Simulation summary

| Formula | Case | Method | Remark | Result |
|---|---|---|---|---|
| clean Cu(111) | reaction Ru(dmpd)2 → C14H21Ru* + H* (by C-H scission; Ru(dmpd)2 = bis(2,4-dimethylpentadienyl)ruthenium) at a full inhibitor layer of butanethiol (bound by BuSH → C4H9S* + ½ H2; 6.1 per nm²), 1.48 nm² periodic slab, gas held at 10 Pa | transition-state theory on optB88-vdW//r2SCAN+rVV10 | not checked against measurements; a surface atom is drawn up, over an unknown barrier; from a constrained structure, not a true saddle; with estimated vibrations | log10 of the surface reaction rate constant relative to the adsorbed state, k in s⁻¹, T = 250 °C -30.6 |
| Si(100)-(2×1), with one OH and one H on each dimer, and every OH on the same side of the row | reaction Si-H* + MoCl5 → Si-MoCl4* + HCl, 1.18 nm² cell, gas at 10 Pa | transition-state theory on HSE06-D3(BJ)//r2SCAN+rVV10 | r2SCAN+rVV10 missed its lab check on sticking probabilities; a lower path may exist; a lower, reacted state exists; includes a surface proton's move; its electronic state is in doubt; with estimated vibrations | log10 of the surface reaction rate constant relative to the adsorbed state, k in s⁻¹, T = 250 °C 1.3 |
| bare amorphous Al2O3 | reaction [C6H6N]* + Ru(tmm)(CO)3 → [C6H6N]Ru(tmm)(CO)2* + CO (Ru(tmm)(CO)3 = tricarbonyl(trimethylenemethane)ruthenium) at a full inhibitor layer of aniline (bound by aniline → C6H6N* + H*; 2.7 per nm²), less one molecule per cell,, 1.11 nm² cell, gas at 10 Pa | transition-state theory on optB88-vdW//r2SCAN+rVV10 | not checked against measurements; from a constrained structure, not a true saddle; one patch of a glass that a learned potential made; with estimated vibrations | log10 of the surface reaction rate constant relative to the adsorbed state, k in s⁻¹, T = 250 °C -11.0 |
| Mo(110) with a (2×1) overlayer of 0.5 ML O in threefold hollow sites | reaction Ru(EtCp)2 → C14H17Ru* + H* (by C-H scission, on the surface's metal atoms; Ru(EtCp)2 = bis(ethylcyclopentadienyl)ruthenium) at a full inhibitor layer of butanethiol (bound by BuSH → C4H9S* + ½ H2; 5.0 per nm²), 1.82 nm² periodic slab, gas held at 10 Pa | transition-state theory on rev-vdW-DF2//r2SCAN+rVV10 | not checked against measurements; a structure isn't fully relaxed; from a constrained structure, not a true saddle; with estimated vibrations | log10 of the surface reaction rate constant relative to the adsorbed state, k in s⁻¹, T = 250 °C -25.6 |
| hexagonal La2O3(0001) surface with a hydroxyl density of 10.0 OH/nm² | reaction [C4H9S]* + Ru(tmm)(CO)3 → [C4H9S]Ru(tmm)(CO)2* + CO (Ru(tmm)(CO)3 = tricarbonyl(trimethylenemethane)ruthenium) at a full inhibitor layer of butanethiol (bound by BuSH + OH* → C4H9S* + H2O; 5.8 per nm²), 1.20 nm² periodic slab, gas held at 10 Pa | transition-state theory on rev-vdW-DF2//r2SCAN+rVV10 | not checked against measurements; from a constrained structure, not a true saddle; the slab has a lower form; the surface has many forms, and lower ones may exist; with estimated vibrations | log10 of the surface reaction rate constant relative to the adsorbed state, k in s⁻¹, T = 250 °C -48.9 |
| methylated amorphous SiO2 (a model of SiOCH), with 2.8 Si-CH3 and 1.4 OH per nm², carrying the product of O-H* + Mo(C6H6)2 → O-Mo(C6H6)(C6H6·H)* | reaction Mo(C6H6)(C6H6·H)* + H2 → MoH(C6H6)* + C6H6·H2, 1.45 nm² periodic slab, gas held at 10 Pa | transition-state theory on HSE06-D3(BJ)//r2SCAN+rVV10 | not checked against measurements; a lower path may exist; one patch of a glass that a learned potential made; the slab may have a lower form; with estimated vibrations | log10 of the surface reaction rate constant relative to the adsorbed state, k in s⁻¹, T = 250 °C 1.8 |
| amorphous InGaZnO4 with 6.9 OH per nm² | reaction Hf(MeCp)2Me(OMe) → Hf(MeCp)2(OMe)* + Me* (with one of the surface's OH pulled off it and onto the Hf in the product's settled form, so that the unit has no bond to the surface; Hf(MeCp)2Me(OMe) = methoxo(methyl)bis(methylcyclopentadienyl)hafnium), 1.16 nm² cell, gas at 10 Pa | transition-state theory on ωB97M-V//r2SCAN+rVV10 | r2SCAN+rVV10 missed its lab check on sticking probabilities; one patch of a glass that a learned potential made; the slab has a lower form; with estimated vibrations | log10 of the surface reaction rate constant relative to the adsorbed state, k in s⁻¹, T = 250 °C 7.3 |
| clean (100) surface of TiN | reaction Y(MeCp)3 → Y(MeCp)2* + MeCp* (Y(MeCp)3 = tris(methylcyclopentadienyl)yttrium) at a full inhibitor layer of aniline (bound by aniline → C6H6N* + ½ H2; 4.5 per nm²), less one molecule per cell,, 1.78 nm² periodic slab, gas held at 10 Pa | transition-state theory on optB88-vdW//r2SCAN+rVV10 | not checked against measurements; a surface atom is drawn up, over an unknown barrier; from a constrained structure, not a true saddle; with estimated vibrations | log10 of the surface reaction rate constant relative to the adsorbed state, k in s⁻¹, T = 250 °C -56.3 |
| non-crystalline HfO2 with 6.7 surface OH groups per square nanometer | reaction OctSH → C8H17S* + H* (by S-H scission; OctSH = 1-octanethiol), 2.39 nm² periodic slab, gas held at 10 Pa | transition-state theory on optB88-vdW//r2SCAN+rVV10 | r2SCAN+rVV10 missed its lab check on sticking probabilities; one patch of a glass that a learned potential made; with estimated vibrations | log10 of the surface reaction rate constant relative to the adsorbed state, k in s⁻¹, T = 250 °C 8.8 |
| (0001)-oriented 4H-SiC whose topmost Si atoms each carry one chemisorbed H | reaction Si-H* + HfCp(NMe2)3 → Si-NMe2* + HfH(C5H5)(NMe2)2 (HfCp(NMe2)3 = (cyclopentadienyl)tris(dimethylamido)hafnium), 0.98 nm² periodic slab, gas held at 10 Pa | transition-state theory on ωB97M-V//r2SCAN+rVV10 | r2SCAN+rVV10 missed its lab check on sticking probabilities; on the hexagonally stacked one of this polytype's two terraces; with estimated vibrations | log10 of the surface reaction rate constant relative to the adsorbed state, k in s⁻¹, T = 250 °C -15.2 |
| a-MoO3 with 4.1 OH/nm² (Mo native oxide model) | reaction [C5H4N]H* + HfCl4 → [C5H4N]HfCl3* + HCl at a full inhibitor layer of pyridine (bound by pyridine → C5H4N* + H*; 2.0 per nm²), 1.46 nm² periodic slab, gas held at 10 Pa | transition-state theory on rev-vdW-DF2//r2SCAN+rVV10 | not checked against measurements; from a constrained structure, not a true saddle; its electronic state is in doubt; one patch of a glass that a learned potential made; with estimated vibrations | log10 of the surface reaction rate constant relative to the adsorbed state, k in s⁻¹, T = 250 °C -5.2 |
| clean Ru(0001) | reaction Al(iBu)3 → Al(iBu)2* + iBu* (Al(iBu)3 = triisobutylaluminium) at a full inhibitor layer of butanethiol (bound by BuSH → C4H9S* + ½ H2; 5.7 per nm²), less one molecule per cell,, 1.57 nm² periodic slab, gas held at 10 Pa | transition-state theory on rev-vdW-DF2//r2SCAN+rVV10 | not checked against measurements; from a constrained structure, not a true saddle; with estimated vibrations | log10 of the surface reaction rate constant relative to the adsorbed state, k in s⁻¹, T = 250 °C -28.4 |
| clean W(110) | reaction [C4H9S]* + Al(iBu)3 → iBu* + [C4H9S]Al(iBu)2 (Al(iBu)3 = triisobutylaluminium) at a full inhibitor layer of butanethiol (bound by BuSH → C4H9S* + ½ H2; 6.1 per nm²), less one molecule per cell,, 1.48 nm² periodic slab, gas held at 10 Pa | transition-state theory on rev-vdW-DF2//r2SCAN+rVV10 | not checked against measurements; from a constrained structure, not a true saddle; the reference layer relaxed to a lower form; with estimated vibrations | log10 of the surface reaction rate constant relative to the adsorbed state, k in s⁻¹, T = 250 °C -32.5 |
| Cu native-oxide surrogate, Cu2O(100) with 5.6 bridging OH per square nanometer | reaction [C4H9S]* + MoCl5 → Cl* + [C4H9S]MoCl4 at a full inhibitor layer of butanethiol (bound by BuSH + OH* → C4H9S* + H2O; 5.6 per nm²), 1.43 nm² periodic slab, gas held at 10 Pa | transition-state theory on HSE06-D3(BJ)//r2SCAN+rVV10 | not checked against measurements; a higher saddle may lie on the way; a surface atom is drawn up, over an unknown barrier; from a constrained structure, not a true saddle; includes a rearrangement of the surface; its electronic state is in doubt; the adsorbed precursor is ionized, so this holds only at about one per cell; the top may be a constrained point on the way into the layer; with estimated vibrations | log10 of the surface reaction rate constant relative to the adsorbed state, k in s⁻¹, T = 400 °C -5.5 |
| amorphous TiO2 with 4.1 OH per nm², carrying the product of O-H* + Ru(C6H6)(chd) → O-Ru(C6H6)(chd·H)* | reaction Ru(C6H6)(chd·H)* + H2 → RuH(C6H6)(chd·H)* + H* (with that H on an atom that held the fragment), 1.46 nm² cell, gas at 10 Pa | transition-state theory on HSE06-D3(BJ)//r2SCAN+rVV10 | not checked against measurements; a lower path may exist; one patch of a glass that a learned potential made; with estimated vibrations | log10 of the surface reaction rate constant relative to the adsorbed state, k in s⁻¹, T = 250 °C 2.3 |
| adsorbate-free Ge(100) with p(2×2) dimer buckling | reaction PH2(tBu) → PH2* + tBu* (PH2(tBu) = (tert-butyl)phosphine), 1.28 nm² periodic slab, gas held at 10 Pa | transition-state theory on rev-vdW-DF2//r2SCAN+rVV10 | this method missed its lab check on sticking probabilities; a higher saddle may lie on the way; a lower path may exist; a structure isn't fully relaxed; an approximate top, which may be no true saddle; with estimated vibrations | log10 of the surface reaction rate constant relative to the adsorbed state, k in s⁻¹, T = 250 °C -5.5 |